[optPBE-vdW] Pb2HgSTeSe (space group No. 8) (remark: doubtful): m_e* = 0.21 m_0